First-principles data

When Pca2₁ ZrO2 with Ga on 3.12% and Nb on 3.12% of the cation sites (stress-free, one quasi-random Zr30GaNbO64 cell, uniform polarization reversal through the tetragonal structure) is calculated with HSE06 on r²SCAN+rVV10 geometries (remark: not checked against measurements), the ferroelectric switching energy barrier is 25.1 meV per formula unit. We ran a collision-limit estimate on ωB97M(2)//PBE0-D3(BJ) on the gas-phase reaction Mn(SiH3)(CO)5 → Mn(SiH3)(CO)4 + CO (remark: not checked against measurements) and found that its common logarithm of an upper bound on the high-pressure-limit rate constant in s⁻¹ at 200 °C is -6.4, its common logarithm of an upper bound on the high-pressure-limit rate constant in s⁻¹ at 300 °C is -2.2 and its common logarithm of an upper bound on the high-pressure-limit rate constant in s⁻¹ at 400 °C is 0.8. We ran r2SCAN on a Sn substitutional on Mg in B1 MgO (charge +2, atom: Mg with 6 O at 2.04 to 2.16 Å, 3.1 Å from the defect) and found that its QTAIM atomic charge of Mg in the ground state is 1.67 e and its change in Mg Bader charge relative to the perfect crystal is 0.00 e. When RuO4 adsorbed on a full inhibitor layer of acetylacetone (enol) (bound by Hacac → C5H7O2* + ½ H2; 3.4 per nm²) on TiN (100), bare (1.78 nm² cell, gas at 10 Pa) is calculated with transition-state theory on r²SCAN+rVV10 (remark: not checked against measurements; each molecule is taken to wait as the bound ion; it binds more strongly between the inhibitors; its electronic state is in doubt; the adsorbed precursor is ionized, so this holds only at about one per cell; with estimated vibrations), the log10 of the equilibrium site occupancy (fraction of sites) by the intact molecule at 250 °C, neglecting reactions is 0.0. We ran dielectric-dependent range-separated hybrid r²SCAN on single H adatom on a freestanding 1T-SnS2 monolayer (remark: such values missed their lab check) and found that its (+/0) level relative to the valence band maximum is 2.46 eV, its (+/0) level's depth below the conduction band minimum is 1.12 eV, its vacuum-referenced (+1/0) charge transition level is -5.56 eV, its (0/-) level relative to the valence band maximum is 3.00 eV, its (0/-) level's depth below the conduction band minimum is 0.58 eV and its vacuum-referenced (0/-1) charge transition level is -5.02 eV. When substitutional S on Al sites at the NiAl(110)/O-terminated α-quartz SiO2(0001) coincidence interface (substituting for Al 0.7 Å from the interface plane, one solute atom per 1.74 nm², matched at 15:8 surface cells, rotated by 30°, SiO2 strained by 2.9% and 0.8%) is calculated with r2SCAN (remark: not checked against measurements; an idealized interface, with no sites tried inside the SiO2; the partner has distorted; a lower, rearranged form isn't counted; the solute relaxes over 1 Å off that site), the E_seg relative to a substitutional site in bulk NiAl (negative if bound) is -2.50 eV. When the (210) surface of orthorhombic HfSi (Pnma, no. 62) (outer planes as cut: Si2/Si2/Hf2/Hf2 at depths of 0.0/1.7/1.9/2.4 Å, axes: 6.9 × 3.8 × 5.2 Å) is calculated with optB88-vdW//rev-vdW-DF2 (remark: not checked against measurements), the surface energy σ (at mid-range chemical potentials) is 2.16 J m-2. We ran r²SCAN on rescaled PBEsol geometries on an isolated 1.73 nm thick (100) slab of cubic Co (Fm-3m, no. 225) (10 atomic layers) (remark: this method missed its lab check on elements' work functions) and found that its work function Φ is 4.34 eV. When polar orthorhombic (Pca21) Hf0.5Zr0.5O2 with Fe on 12.5% of the cation sites and compensating vacancies on 3.12% of the O sites (stress-free, one quasi-random Hf14Zr14Fe4O62 cell) is calculated with r²SCAN+rVV10, the average Born effective charge of Fe is 3.65 e, the average Born effective charge of Hf is 5.24 e, the average Born effective charge of Zr is 5.32 e and the average Born effective charge of O is -2.62 e. When P on Al's site in wurtzite AlN (P63mc) (charge +2, no free-carrier scattering, 1e20 defects/cm³, averaged over directions) is calculated with r²SCAN + T-matrix and Boltzmann transport (remark: this method missed its lab check on dopants that give free carriers), the LTC at room temperature with the defect modelled solely by its mass difference ΔM is 339 W/(m·K). We ran r2SCAN on a regular Si-Si bond with added H near the interface of SiO2 on Si(001) (0.2 Å into the amorphous SiO2 from interface 2) (remark: one site in one model; the passivant doesn't stay bonded at the defect; the defect moves or rebonds away from this site; not checked against measurements) and found that its E_b (positive if bound) vs. H_i at a depth of 7.1 Å in Si, at E_F = E_v(Si) is 0.53 eV and its hydrogen binding energy relative to its interstitial position 7.1 Å into the silicon (Fermi energy at the centre of the Si band gap, positive if favourable) is 0.53 eV. When gaseous Co(CO)(NO)(OH2) (name: aqua(carbonyl)(nitrosyl)cobalt) is calculated with ωB97M-V//ωB97X-D3(BJ) (remark: not checked against measurements; spin-contaminated; not a one-electron transition, so may not be a spectrum's first strong band), the E(neutral) − E(anion) at the optimised anion geometry (weakly bound fragments) is 2.36 eV. We ran LAK on r²SCAN geometries on InGaZnO4 (R3m) with La on 25% of the Zn sites (3.1×10²¹ cm⁻³) (crystal with Ga and Zn in separate layers, periodic array of neutral dopants, at the undoped r2SCAN lattice, no spin-orbit coupling) (remark: the same calculation in HSE06 missed its lab check) and found that its shift of the absorption onset to higher energy on filling the rigid bands of the undoped host with as many electrons is 1.960 eV, its optical mass m_opt of the unperturbed host bands filled to the same electron concentration is 0.646 mₑ and its unscreened intraband plasma energy ħω_p of the dopant-free host with the Fermi level rigidly shifted to the same electron density is 2.56 eV. We ran LAK on r²SCAN geometries on a Ga atom (bonded to 5 O; 3.96 Å from the defect) at an O vacancy holding one H (charge +1; as H on metal; the missing O was bonded to 2 In, 1 Ga and 1 Zn; nearest metals Ga at 1.7 Å, In at 2.4 Å, Zn at 2.6 Å, In at 2.8 Å and Zn at 3.2 Å) in a-InGaZnO4 (remark: such values missed their lab check; a learned potential made the glass) and found that its ⁷¹Ga quadrupole coupling C_Q (eQV_zz/h) is -6.8 MHz. We ran r²SCAN+rVV10//PBE0-D3(BJ) on the gas-phase reaction SiBr2(CH3)2 → SiBr(CH2)(CH3) + HBr (remark: the same calculation in ωB97M-V missed its lab check on main-group barriers; the saddle lies below the separated products) and found that its Eyring activation enthalpy at 298 K (single step) is 292.0 kJ mol⁻¹. We ran transition-state theory on rev-vdW-DF2//r²SCAN+rVV10 (no better than guessing on published processes) on the initial uptake of HfCl4 after the inhibitor aniline (100 Pa; a full layer wherever it stays) on bare Cu(100) versus amorphous SiO2 with 4.1 OH per nm² (precursor at 10 Pa) (remark: this method missed its lab check on sticking probabilities; first steps on ideal surfaces, not a film's selectivity; one patch of a glass that a learned potential made; the limits are for a further step that takes 1 s or no time; the slab has a lower form; this approach missed its lab check on selectivity; uptake on Cu(100) may be too high) and found that its lower bound on the uptake rate on Cu(100) relative to that on SiO2 at 150 °C, as log10 is -12.6, its lower bound on the uptake rate on Cu(100) relative to that on SiO2 at 250 °C, as log10 is -7.9, its lower bound on the uptake rate on Cu(100) relative to that on SiO2 at 350 °C, as log10 is -8.5, its upper limit of the log10 uptake-rate ratio Cu(100)/SiO2 at 150 °C is -8.4, its upper limit of the log10 uptake-rate ratio Cu(100)/SiO2 at 250 °C is 0.4 and its upper limit of the log10 uptake-rate ratio Cu(100)/SiO2 at 350 °C is 1.0. We ran r²SCAN-D4//ωB97X-D3(BJ) on the gas-phase dissociative electron attachment e⁻ + ZnCl(NMe2) → ZnCl + NMe2⁻ (remark: not checked against measurements) and found that its 0 K thermochemical threshold energy is 2.21 eV. We ran RPBE on r²SCAN+rVV10 geometries on one Co atom on free-standing monolayer h-BN with a four-atom hole (one B and its three neighbours) (remark: the same calculation in r2SCAN+rVV10 missed its lab check) and found that its maximum binding energy over all sites, relative to the free atom (positive = bound) is 2.45 eV and its energy of the lowest-energy site referenced to the adatom on the pristine sheet is -2.44 eV. When MoO2Br2* + H* → MoO2Br* + HBr* on Mo(111) is calculated with harmonic transition-state theory on optB88-vdW//rev-vdW-DF2 (remark: the same calculation in rev-vdW-DF2 missed its lab check on barriers; probably too high; no saddle, and the path may rise further), the base-10 logarithm of the per-site forward rate constant in s⁻¹ at 200 °C and unit coverages is -9.5, the base-10 logarithm of the per-site forward rate constant in s⁻¹ at 300 °C and unit coverages is -5.2, the base-10 logarithm of the per-site forward rate constant in s⁻¹ at 400 °C and unit coverages is -2.2 and the log10 of the backward rate constant in site⁻¹ s⁻¹ at 300 °C and unit coverages is 10.5. When Al on Ta's site in a stack of amorphous HfO2 between TaN(001) electrodes (in the electrode's outer plane at interface 1, at a site bonded to 5 N + 1 O, 8.0×10¹³ per cm²) is calculated with LAK (remark: one site in one model; not checked against measurements), the formation energy at the electrode's Fermi level (against fcc Al and bcc Ta) is -0.52 eV. When an O atom (bonded to 3 In; 3.14 Å from the defect) at interstitial H (charge -1; as a hydroxyl; nearest metals Ga at 2.5 Å, Zn at 2.7 Å, In at 2.7 Å, Zn at 3.1 Å and In at 3.2 Å) in amorphous In-Ga-Zn oxide (In:Ga:Zn = 4:1:1) is calculated with r2SCAN (remark: not checked against measurements; a learned potential made the glass; it may ionize in a larger cell; metals trap two of the electrons, and in HSE06 such forms are almost never as stable as charge +1; without the cell's charged background, about 0.2 eV higher per unit of positive charge; with the core hole its sign may differ), the initial-state O 1s core-level binding energy shift relative to the O average in the defect-free film is -0.15 eV and the initial-state contribution to the O 1s binding energy shift, referenced to the same atom with no defect present is 0.05 eV. When the β polymorph of Ga2O3 (C2/m) with 6.3×10²⁰ tantalum atoms per cm³ in place of 1.67% of its gallium atoms (periodic array of neutral dopants, site beside 6 O, at the undoped r2SCAN lattice, no spin-orbit coupling) is calculated with LAK on r²SCAN geometries (remark: not checked against measurements), the dopant-induced VB edge shift (host-core reference) is -0.032 eV, the spectral weight retained by the valence band edge is 97 %, the tantalum character of the valence band edge is 0.0 %, the difference in valence band edge energy between spin channels (minority minus majority) is 0.000 eV, the host-core-aligned shift of the conduction band minimum (CBM) with doping is -0.032 eV and the band-unfolding weight of the CBM state is 52 %. When a Zn atom (neighbours O at 1.91, 1.94, 1.97 and 1.99 Å; nearest metal Ga at 2.85 Å) in amorphous In-Ga-Zn oxide (In:Ga:Zn = 1:2:1) (defect-free, quenched sample 4) is calculated with LAK ΔSCF on r²SCAN geometries (remark: not checked against measurements; a learned potential made the glass), the Zn 2p chemical shift in binding energy, referenced to the average of all Zn sites in the defect-free film is -0.26 eV. We ran scalar-relativistic r²SCAN on an isolated pair of neutral Pd and Pb atoms (lowest electronic state found, the interaction energy over the bare nuclei's repulsion) (remark: not checked against measurements) and found that its φ(r = 0.9 Å) is 0.00827, its φ(r = 1 Å) is 0.00584 and its φ(r = 1.1 Å) is 0.00416.